Calculated properties

compound & space group & case & functional & E_vac − EF [eV] \\
\hline
LaZn3Al & No. 107 & (100) facet, film thickness 4.3 Å & DFT-r2SCAN & 3.78 \\